First-principles data

Formula & Space group & System & Method & Result \\
\hline
spinel magnesium scandium selenide & - & - & rev-vdW-DF2 & hole conductivity effective mass (directional harmonic mean) 0.410 m₀ \\
MgLa$_{2}$Co$_{2}$ intermetallic & #71 & (010) slab, 11.4 Å thick film & HSE & computed bandgap 0.00 eV \\
tetragonal strontium molybdate(VI) & - & - & DD-r2SCANH & computed bandgap 6.44 eV \\
monoclinic yttrium sesquioxide & #12 & (001) slab, 14.0 Å thick film & r2SCAN+rVV10 & ionization potential (IP) 2.60 eV \\